With r2SCAN+rVV10, we obtain for a 2D sheet of Bi3SbTe6 (No. 8) (2-layer stack) (remark: doubtful) a valence band maximum below the vacuum level of 5.08 eV.
Calculations on a sheet of Hf3TiSSe7 (Cm) (1 layer) with PBE+D3(BJ) yield a valence band maximum below the vacuum level of 5.54 eV.
Calculations on Al4P3As (010) (No. 8) (5.9-Å-thick slab) with DFT-r2SCAN yield a valence band maximum below the vacuum level of 5.70 eV.
Calculations on a sheet of AgBP2S6 (C2) (2 layers) with HSE06@PBE yield a valence band maximum below the vacuum level of 6.41 eV.
Calculations on a 2D sheet of H2ZnO2 (No. 164) (4-layer stack) with HSE06@PBE yield a valence band maximum below the vacuum level of 5.34 eV.
With DFT-r2SCAN, we obtain for a (100) film of ZnO (about 11 Å thick) a valence band maximum below the vacuum level of 5.74 eV.
With DFT-PBEsol, we obtain for the (11-20) surface of TlBiSeTe (R3m) (6.5 Å film) a valence band maximum below the vacuum level of 4.41 eV.
With WC, we obtain for a 2D sheet of gallium monoselenide a valence band maximum below the vacuum level of 5.81 eV.
With DFT-r2SCAN, we obtain for YScN2 (110) (No. 123) (11.7-Å-thick slab) a valence band maximum below the vacuum level of 3.29 eV.
Calculations on a 2D sheet of Sn4Se5S3 (No. 8) (1L) with DFT (LDA) (remark: doubtful) yield a valence band maximum below the vacuum level of 6.34 eV.
With HSE06@PBE, we obtain for a 2D sheet of HfSSe (No. 11) (3-layer stack) a valence band maximum below the vacuum level of 6.30 eV.
Calculations on a 2D sheet of aurous bromide (No. 138) (3-layer stack) with DFT (LDA) yield a valence band maximum below the vacuum level of 5.29 eV.
With DFT (LDA), we obtain for a 2D sheet of MoWSe4 (No. 12) (1L) a valence band maximum below the vacuum level of 5.56 eV.
With PBEsol+D3(BJ), we obtain for the (11-20) surface of Ga2NP (P3m1) (5.3 Å film) a valence band maximum below the vacuum level of 5.42 eV.
With vdW-DF-cx, we obtain for a 2D sheet of BiSbTe3 (No. 10) (2-layer stack) a valence band maximum below the vacuum level of 4.91 eV.
Calculations on the (11-20) surface of InGa2Sb3 (P3m1) (6.6 Å film) with DFT-PBEsol yield a valence band maximum below the vacuum level of 4.62 eV.
With DFT-PBE, we obtain for PbSiGe2 (11-20) (No. 156) (8.3-Å-thick slab) a valence band maximum below the vacuum level of 4.49 eV.
With HSE06@PBE, we obtain for a 2D sheet of ZnGeCl6 (No. 5) (2-layer stack) a valence band maximum below the vacuum level of 8.69 eV.
Calculations on a (11-20)-oriented film of germanium(II) telluride (thickness of about 8 Å, with substitution of the outermost Ge by Pb) with DFT (LDA) yield a valence band maximum below the vacuum level of 4.53 eV.
Calculations on CdSrF4 (11-20) (No. 166) (7.9-Å-thick slab) with DFT-PBEsol yield a valence band maximum below the vacuum level of 6.67 eV.
Calculations on the (010) surface of Cd2SnO4 (Pbam) (5.0 Å film) with DFT-PBEsol yield a valence band maximum below the vacuum level of 5.73 eV.
Calculations on ZrHfSe4 (100) (No. 119) (5.3-Å-thick slab) with LAK yield a valence band maximum below the vacuum level of 6.11 eV.
Calculations on the (10-10) surface of InAlO3 (P63/mmc) (5.6 Å film) with PBEsol+D3 yield a valence band maximum below the vacuum level of 6.15 eV.
Calculations on Pb5Se4Te (100) (No. 12) (6.3-Å-thick slab) with optB86b-vdW yield a valence band maximum below the vacuum level of 4.73 eV.